Computed values

According to PBEsol + non-self-consistent spin-orbit coupling on rescaled r2SCAN geometries, HfN in Fm-3m (remark: not checked against measurements) has a bulk Sharvin conductance per unit area in the [10-1] direction at 300 K of 1.15 ×10¹⁵ S/m².
According to RPBE on rescaled r2SCAN geometries, OsAl in Pm-3m (remark: not checked against measurements) has a bulk Sharvin conductance per unit area in the [001] direction at 300 K of 1.23 ×10¹⁵ S/m².